[r2SCAN] NiAl in Pm-3m, Ti-O pair (Ti on Al's site and O off-centre on a vacant Ni site), CsCl type structure, 108-site supercell (remark: not checked against measurements; may include binding to the vacancy beside O): E_b of the most stable configuration found (E_b > 0 for attraction) = 0.551 eV